Calculated properties

r2SCAN gives CoNi2Ga7 (I4/mmm) a bulk modulus of 120 GPa. r2SCAN+rVV10 predicts that Co2Si3Se3 (R-3) has a magnetic moment of 0.00 μB/atom. HSE06 predicts that c-boron monophosphide has an electronic permittivity of 8.35, a lowest optical vibration at Γ of 843 cm⁻¹ and a highest vibration at Γ, with the longitudinal shift of 847 cm⁻¹. When it is measured, the electronic permittivity is 7.8 (300 K). MPB, on r2SCAN with the gap of HSE06 predicts that MgZnP₂S₆ (P-31c) has a shortest wavelength at which a waveguide's dispersion is anomalous of 607 nm. ensemble Monte Carlo (on r2SCAN's valleys corrected by HSE06) gives Li₂Ge₂S₅ (Pmm2) (bands: hse06, direction: fastest, kelvin: 300, field: 100, length: 50) an electron mobility along the field by Monte Carlo of 190 cm²/(V s). r2SCAN predicts that a (01-18)-oriented surface of MnNi₄Al₂Ge (R-3m) has a work function of 4.68 eV. r2SCAN gives a (111)-oriented surface of Li₃Pt₂In₃ (P-4m2) a work function of 3.43 eV. G0W0 from r2SCAN, before the exciton gives NaAu₃Ga₄S₈ (Pbam) a calculated band gap by G0W0, before the exciton of 3.18 eV. r2SCAN gives sodium hydride (P6₃/mmc) a density of 1.43 g/cm³, an energy above competing phases of 45 meV/atom and a cohesive energy of 1.95 eV/atom. Measurements on NaH (Fm-3m) find a cohesive energy of 91.7 kcal/mol (atomization energy per formula unit). Measurements on NaH (rock-salt, Fm-3m) find a density of 1.36 g/cm³. r2SCAN gives Ba₇Cd₂Zn₄Hf₄O₂₁ (C2/m) a calculated least direct gap of 2.29 eV. r2SCAN gives rutile SnO2 (P42/mnm) (temperature: 300, grain: 20) a lattice thermal conductivity in its best direction at 300 K by the Boltzmann equation in r2SCAN of 59.88 W/(m K), a mean lattice thermal conductivity with one isotope of each element at 300 K by the Boltzmann equation in r2SCAN of 48.75 W/(m K), a share of the heat-carrying phonons' scattering that is by four-phonon collisions at 300 K by the Boltzmann equation in r2SCAN of 3.8 %, a free path beyond which half of the heat is carried at 300 K by the Boltzmann equation in r2SCAN of 80.5 nm, a lattice thermal conductivity along a at 300 K by the Boltzmann equation in r2SCAN of 39.24 W/(m K) and a lattice thermal conductivity along b at 300 K by the Boltzmann equation in r2SCAN of 39.24 W/(m K). When SnO2 (P42/mnm) is measured, the thermal conductivity is 55 W/(m K) (rutile, in the basal plane). r2SCAN+U gives TiVO₃ (R3c) a largest atomic moment of 1.96 μB, a magnetisation of 0.00 T and a lead of parallel spins over the best other order of -57.9 meV per magnetic atom.